First-principles data

At the DFT-PBE level, TaHfC2 (P4/mmm, tetragonal) (using the TiTaC2 cell parameters) shows a mean nearest-neighbor separation of 2.201 Å and a mean distance d_avg of the 6 nearest atoms from the Hf site of 2.207 Å.